At the PET-OMat-S+D3(BJ) (machine-learned potential) level, SnGeS₄ (P2/m) shows a wavenumber of the lowest-lying optical phonon at the Brillouin zone centre (negative if imaginary) of 83.83 cm^-1.